MnPt₇ in Cmmm by PET-OMat-S (machine-learned potential) (remark: without LO-TO splitting) -> ω_max(Γ) 201 cm⁻¹
NaLiPb₂Cl₆ in R3 by r2SCAN (remark: without LO-TO splitting) -> ω_max(Γ) 235 cm⁻¹
InMn₄NiSe₈ in F4̄3m by PBEsol (remark: without LO-TO splitting) -> ω_max(Γ) 259 cm⁻¹
Co3Ag6Sn2Bi in P3m1 by PET-OMat-S (machine-learned potential) (remark: without LO-TO splitting) -> ω_max(Γ) 248 cm⁻¹
ThSnTe₃ in P2₁/m by MACE-MPA-0 (machine-learned potential) (remark: without LO-TO splitting) -> ω_max(Γ) 131 cm⁻¹
SnPtSSe3 in Pm by BEEF-vdW (remark: without LO-TO splitting) -> ω_max(Γ) 286 cm⁻¹
KSrSb in P4/nmm by LDA (remark: without LO-TO splitting) -> ω_max(Γ) 147 cm⁻¹
NbIr₂ in P6/mmm by PBEsol (remark: without LO-TO splitting) -> ω_max(Γ) 197 cm⁻¹